Simulation summary

r²SCAN predicts that Eu2Y2Se5 (C2/m) (remark: the magnetic order is undecided) has a largest atomic moment of 6.84 μB, a magnetisation of 0.61 T, a size of the spin polarisation at Fermi level of 98 % and a lead of parallel spins over the best other order of 0.0 meV per magnetic atom. r²SCAN gives BaCu (P63/mmc) a shear modulus of 7 GPa and a Young's modulus of 19 GPa. r2SCAN+rVV10 gives PdCu2Sb2 (P21/c) a density of 8.98 g/cm³, an energy above competing phases of 126 meV/atom, a cohesive energy of 3.75 eV/atom and a states at Fermi level of 0.32 per eV per atom. In the lab, HfN (rock salt, Fm-3m) shows a bulk modulus of 306 GPa. r²SCAN gives HfN (P63/mmc) a bulk modulus of 276 GPa. r²SCAN gives K3Ni4Ta3O17 (P3m1) a density of 6.60 g/cm³, an energy above competing phases of 89 meV/atom and a cohesive energy of 5.41 eV/atom. r²SCAN predicts that Th3SeS2 (I4/mmm) has a density of 9.52 g/cm³, an energy above competing phases of 19 meV/atom, a cohesive energy of 6.30 eV/atom and a states at Fermi level of 0.64 per eV per atom. In experiments on FeSi (P213), the density is 6.16 g/cm³ (X-ray). r²SCAN predicts that iron monosilicide (P21/c) has a density of 6.43 g/cm³, an energy above competing phases of 24 meV/atom, a cohesive energy of 4.92 eV/atom and a states at Fermi level of 0.35 per eV per atom. r²SCAN predicts that the (11-1) surface of Au2TaSbO6 (C2/m) has a surface energy of 0.87 J/m2. r²SCAN predicts that Rh3Te8 (P21212) has a volume of 25.8 Å³/atom. r²SCAN predicts that tribarium tungstate (P21/c) has a density of 6.77 g/cm³, an energy above competing phases of 27 meV/atom and a cohesive energy of 6.01 eV/atom. r²SCAN predicts that CaFe3 (P4mm) has a volume of 18.8 Å³/atom. r2SCAN+rVV10 predicts that GaGeBi2 (R-3m) has a volume of 30.4 Å³/atom.